Formula  Case  Functional  Remark  log10(k/s⁻¹) from the adsorbed state at 300 °C  log10(k/s⁻¹) from the adsorbed state at 400 °C
H-terminated Si(100)-(2×1) with one H per dimer atom  reaction Si-H* + SiCl4 → Si-SiCl3* + HCl (ligand exchange on a hydrogen-ended surface), 1.18 nm² slab cell  transition-state theory on rev-vdW-DF2//r2SCAN+rVV10  not checked against measurements  -2.9  -0.5
amorphous SiO2 with 4.1 OH per nm²  reaction O-Si(nPr)(OMe)2* + H2O → O-Si(nPr)(OH)(OMe)* + MeOH (co-reactant's ligand exchange; following O-H* + Si(nPr)(OMe)3 → O-Si(nPr)(OMe)2* + MeOH; the grafted Si is bonded to one O of the surface), 1.45 nm² cell  transition-state theory on rev-vdW-DF2//r2SCAN+rVV10  r2SCAN+rVV10 missed its lab check on barriers; one patch of a glass that a learned potential made  3.7  4.8